Calculations on HfZr<sub>2</sub>S (P4<sub>2</sub>/n, No. 86) with r2SCAN meta-GGA yield a mean atomic volume of 19.1 Å^3/atom. With r2SCAN meta-GGA, we obtain for KCu<sub>3</sub>Zr<sub>2</sub>O<sub>6</sub> (C2/m, No. 12) a mean atomic volume of 14.8 Å^3/atom. With r2SCAN meta-GGA, we obtain for Na<sub>3</sub>PO<sub>3</sub>S (R3c, No. 161) a density of 2.51 g/cm^3, a formation energy with respect to competing phases of -19 meV atom⁻¹ and an energy of cohesion of 4.33 eV per atom. With r2SCAN meta-GGA, we obtain for Rb<sub>10</sub>LaIr<sub>9</sub>O<sub>30</sub> (R-3m, No. 166) a density of 6.43 g/cm^3, a formation energy with respect to competing phases of -6 meV atom⁻¹ and an energy of cohesion of 4.53 eV per atom. With r2SCAN meta-GGA, we obtain for TaW<sub>6</sub>N<sub>8</sub> (P6<sub>3</sub>/mmc, No. 194) a modulus of elasticity in shear of 225 GPa and an E of 556 GPa. Calculations on CaCu<sub>6</sub>O<sub>8</sub> (C2/m, No. 12) with r²SCAN+U+rVV10 yield a largest atom-resolved magnetic moment of 0.63 μB, a magnetization of 0.00 T and a lowest energy among non-FM spin configurations, referenced to FM of -124 meV per magnetic atom. Calculations on InAlP<sub>2</sub> (F-43m, No. 216) with r²SCAN+rVV10 yield a ⟨γ⟩_Wulff of 0.97 J m-2, a flatness of the Wulff polyhedron of 1, a Wulff shape elongation of 1, a Wulff shape sphericity Ψ of 0.92 and an energy of formation for a particle 5 nanometres in size of -0.334 eV per atom. Calculations on a (010)-oriented IrPS surface (Pca2<sub>1</sub>, No. 29) with r²SCAN+rVV10 yield an ionisation energy of 5.72 eV.